Computed values

Compound	Case	Theory	Shortest bond distance around Sc at the energetically preferred domain-wall site [Å]	Bader charge on Sc at the lowest-energy domain-wall site [e]	d_min(Sc) in the preferred domain [Å]	Sc Bader charge in the more stable domain [e]
two paired substitutional Sc on Al sites at the 180° domain boundary on the (10-10) plane in wurtzite AlN	IDB* (zigzag) domain wall, defect charge 0, positions (0.333, 0.667, 0) and (-0.667, -0.333, 0) in units of the non-polar parent lattice vectors, 185 Å² of wall per defect	r2SCAN+rVV10	2.02	1.87	2.02	1.87